DFT results

When the Ti$_{2}$La$_{3}$Ge$_{4}$N$_{11}$ (110) surface in P4$_{2}$bc is calculated with r²SCAN, the E$_{vac}$ − E$_{VBM}$ is 3.5 eV.
When the (110) surface of NaGaTe2 in I4/mcm is calculated with r²SCAN+rVV10, the E$_{vac}$ − E$_{VBM}$ is 4.0 eV.
When the (100) surface of NaSbTe2 in Fd-3m is calculated with r²SCAN+rVV10, the E$_{vac}$ − E$_{VBM}$ is 4.7 eV.
When the (101) surface of Ca3(BO3)2 in Pnnm is calculated with r²SCAN, the E$_{vac}$ − E$_{VBM}$ is 5.4 eV.
We ran r²SCAN on Sn₄GePI (110) in I4̄, No. 82 and found that its E$_{vac}$ − E$_{VBM}$ is 4.8 eV.
When the (011) surface of Y3TaO7 in C2221 is calculated with r²SCAN, the E$_{vac}$ − E$_{VBM}$ is 6.4 eV.
When the CrBaCsN$_{3}$ (010) surface in Cmce (spin-restricted) is calculated with r²SCAN, the E$_{vac}$ − E$_{VBM}$ is 2.0 eV.
When the Cd$_{3}$PI$_{2}$ (0001) surface in P-3m1 is calculated with r²SCAN+rVV10, the E$_{vac}$ − E$_{VBM}$ is 4.3 eV.
We ran r²SCAN+U on the In$_{3}$FeO$_{6}$ (111) surface in Ia-3 and found that its E$_{vac}$ − E$_{VBM}$ is 6.2 eV.
When the (001) surface of Ga2Nb4O13 in C2/m is calculated with r²SCAN, the E$_{vac}$ − E$_{VBM}$ is 7.1 eV.
When the Ca$_{2}$Tl$_{2}$O$_{5}$ (130) surface in Cmcm is calculated with r²SCAN, the E$_{vac}$ − E$_{VBM}$ is 5.0 eV.
When the (001) surface of CaB2O4 in Pbcn is calculated with r²SCAN, the E$_{vac}$ − E$_{VBM}$ is 6.5 eV.
We ran r²SCAN+rVV10 on the CsW$_{2}$NO$_{2}$F$_{14}$ (110) surface in Pa-3 and found that its E$_{vac}$ − E$_{VBM}$ is 8.9 eV.
When the tetragonal scheelite VBiO$_{4}$ (001) surface in I4$_{1}$/a is calculated with r²SCAN+rVV10, the E$_{vac}$ − E$_{VBM}$ is 7.5 eV.
We ran r²SCAN+rVV10 on the CuPrBaS$_{3}$ (130) surface in Cmcm (remark: 4f levels left out) and found that its E$_{vac}$ − E$_{VBM}$ is 4.0 eV.
We ran r²SCAN on the SnCdAg$_{2}$O$_{4}$ (111) surface in C2/m and found that its E$_{vac}$ − E$_{VBM}$ is 5.5 eV.
We ran r²SCAN on the hexagonal GaYO$_{3}$ (11-20) surface in P6$_{3}$cm and found that its E$_{vac}$ − E$_{VBM}$ is 6.1 eV.
When the W$_{4}$ZrY$_{7}$N$_{16}$ (10-11) surface in R-3m is calculated with r²SCAN, the E$_{vac}$ − E$_{VBM}$ is 4.4 eV.
When a (100)-oriented surface of tolovkite (IrSbS) is calculated with r²SCAN, the E$_{vac}$ − E$_{VBM}$ is 5.1 eV.
We ran r²SCAN on the (010) surface of ErTaO4 in P2/c (remark: 4f levels left out) and found that its E$_{vac}$ − E$_{VBM}$ is 8.0 eV.
When the AlMgCaNaS$_{4}$ (010) surface in Pc is calculated with r²SCAN, the E$_{vac}$ − E$_{VBM}$ is 5.8 eV.
We ran r²SCAN on the FeSe$_{2}$ (100) surface in Pa-3 (spin-restricted) and found that its E$_{vac}$ − E$_{VBM}$ is 5.1 eV.
We ran r²SCAN on the CrInO$_{3}$ (0001) surface in R-3 and found that its E$_{vac}$ − E$_{VBM}$ is 4.5 eV.
When the (001) surface of MgCdZn2As4 in P21 is calculated with r²SCAN, the E$_{vac}$ − E$_{VBM}$ is 4.7 eV.